crystal & case & method & remark & transition level above valence band of amorphous La2O3 (+2/+1) [eV] & transition level below conduction band of amorphous La2O3 (+2/+1) [eV] & transition level above valence band of amorphous HfO2 (+2/+1) [eV] & transition level below conduction band of amorphous HfO2 (+2/+1) [eV] \\
\hline
an O vacancy near the interface of amorphous La2O3 on amorphous HfO2 & 3.5 Å into the amorphous La2O3 from interface 2, at a site bonded to 4 La & hybrid DFT (HSE06) & one site in one model; a nearby site is lower; a lower state of another sort isn't counted; not converged with the cell's size; a lower structure may be missing; this method missed its lab check & 3.65 & 1.07 & 4.37 & 1.18 \\